Computed values

crystal & space group & system & method & average distance between the defect P atom and 4 neighboring O atoms [Å] & F–Si bond length at the defect [Å] \\
\hline
α-quartz silicon dioxide & P3221 & P_Si–F_i pair, charge state +1, C1 symmetry & RPBE at r2SCAN's lattice & 1.545 & 1.678 \\